DFT results

r2SCAN+rVV10 run on freestanding Hf0.5Zr0.5O2 membrane with (001) faces and 6 cation layers, derived from the monoclinic P21/c polymorph, Hf and Zr in alternate planes, 2×1 cell, bare, doped with 2 La for Hf and 1 O vacancy per 53 Å² cell, dopants in the outermost cation layer at the face with the lower vacuum level before doping (remark: not checked against measurements; includes a lasting rearrangement of the host) finished: E_sol (from h-La2O3, releasing m-HfO2) = -0.849 eV per La, ΔE_vac(doped) − ΔE_vac(undoped), both taken as the originally higher-E_vac face minus the originally lower one = 1.66 eV
LDA on r2SCAN+rVV10 geometries run on freestanding ZrO2 membrane with (001) faces and 6 cation layers, derived from the monoclinic P21/c polymorph, 2×1 cell, bare, doped with 2 La for Zr and 1 O vacancy per 54 Å² cell, dopants in the middle layers (remark: not checked against measurements; the doped film is only metastable) finished: E_sol (from h-La2O3, releasing m-ZrO2) = 0.301 eV per La, size of the change in the vacuum-level discontinuity caused by doping = 0.33 eV